Computed values

CaAu3 (space group P6_3/mmc) was studied in DFT (r2SCAN), where its average Ca Bader charge equals 1.43 e and its average Au Bader charge equals -0.48 e.

Within r²SCAN+rVV10, Ba6Ge2I3Cl (space group C2/m) is found to have an average Ba Bader charge of 1.28 e, an average Ge Bader charge of -2.09 e, an average I Bader charge of -0.86 e and an average Cl Bader charge of -0.90 e.

Within DFT (r2SCAN), CaPtCuAl5 (space group Imm2) is found to have an average Ca Bader charge of 1.41 e, an average Pt Bader charge of -4.28 e, an average Cu Bader charge of -2.93 e and an average Al Bader charge of 1.16 e.

Within r²SCAN+rVV10, At4Cl (space group P1) is found to have an average At Bader charge of 0.13 e and an average Cl Bader charge of -0.52 e.

BaCa2Au2 (space group I4/mmm) was studied in DFT (r2SCAN), where its average Ba Bader charge equals 1.21 e, its average Ca Bader charge equals 1.23 e and its average Au Bader charge equals -1.83 e.

Within r²SCAN+rVV10, SrY2Se4 (space group Cmcm) is found to have an average Sr Bader charge of 1.53 e, an average Y Bader charge of 1.97 e and an average Se Bader charge of -1.37 e.

K2Pd(CN)4 (space group P2_1/c) was studied in DFT (r2SCAN), where its average K Bader charge equals 0.89 e, its average Pd Bader charge equals 0.66 e, its average C Bader charge equals 0.86 e and its average N Bader charge equals -1.47 e.

La3AgAl3Si2 (space group P-62m) was studied in DFT (r2SCAN), where its average La Bader charge equals 1.33 e, its average Ag Bader charge equals -1.47 e, its average Al Bader charge equals 0.31 e and its average Si Bader charge equals -1.73 e.